wurtzite gallium nitride (P63mc, No. 186), Si_i, +4 charge state, 1 × 10²⁰ defects per cm³, excluding scattering by free carriers, isotropic average | PBEsol (partly with r2SCAN force constants) + T-matrix and Boltzmann transport (remark: the same calculation in r2SCAN missed its lab check on dopants that give free carriers; the defect's scattering is probably a little low) | lattice thermal conductivity κL at 300 K for a boundary mean free path of 20 nm: 11.8 W/m·K | lattice thermal conductivity κL at 300 K for a boundary mean free path of 100 nm: 20.9 W/m·K | lattice thermal conductivity κL at 300 K for a boundary mean free path of 1000 nm: 37.6 W/m·K
monoclinic gallium oxide, Se_O, orientation-averaged, 1×10²⁰ cm⁻³ neutral defects on three-coordinate oxygen sites bonded to two octahedral gallium atoms | r2SCAN + T-matrix and Boltzmann transport (remark: this method missed its lab check) | lattice thermal conductivity κL at 300 K in the mass-only approximation for defect scattering: 17.4 W/m·K | κL (300 K, defect IFC perturbation only): 16.8 W/m·K
bixbyite indium oxide | HSE06 (partly with r2SCAN force constants) + Boltzmann transport (3- and 4-phonon and isotope scattering) (remark: not checked against measurements) | lattice thermal conductivity κL at 300 K for a boundary mean free path of 20 nm: 3.81 W/m·K | lattice thermal conductivity κL at 300 K for a boundary mean free path of 100 nm: 6.29 W/m·K | lattice thermal conductivity κL at 300 K for a boundary mean free path of 1000 nm: 10.4 W/m·K
wurtzite indium nitride, O_N, +1 charge state, 1 × 10²⁰ defects per cm³, excluding scattering by free carriers, isotropic average | PBEsol (partly with r2SCAN force constants) + T-matrix and Boltzmann transport (remark: the same calculation in r2SCAN missed its lab check on dopants that give free carriers; the defect's scattering is probably a little low; the host's gap nearly or wholly closes in this functional) | κL (300 K, defect IFC perturbation only): 93.5 W/m·K